S at the Σ9 (114)[1-10] symmetric tilt grain boundary in fcc Ir, substituting on the most compressed Ir site, one solute atom per 1.25 nm² by r²SCAN (remark: this method missed its lab check) → segregation energy relative to a substitutional site in bulk Ir (negative = favorable segregation) -0.71 eV